Computed values

According to r2SCAN meta-GGA, a freestanding 1.1-nm-thick (111)-oriented thin film of rhodium (Fm-3m, no. 225) (slab of 5 atomic layers, ordered H adlayer (8 atoms/nm²) on the top surface, 300 K, transport along [1-21]) (remark: not checked against measurements; magnetic here, unlike the bulk, perhaps spuriously; functionals differ widely on its moments) has a ballistic conductance per unit width at E − E_F = -0.2 eV of 24.8 G₀/nm, a ballistic conductance per unit width at E − E_F = -0.1 eV of 23.9 G₀/nm, a ballistic conductance per unit width at E − E_F = +0.1 eV of 23.4 G₀/nm and a ballistic conductance per unit width at E − E_F = +0.2 eV of 22.9 G₀/nm.